DFT results

In2ScYN4 in Fmmm, #69 / GGA-PBE / volumetric mass density 6.629 g cm⁻³ / average nearest-neighbor distance 2.321 angstrom / lattice parameter a 6.664 angstrom / cell length b 9.543 angstrom / c-axis length 13.22 angstrom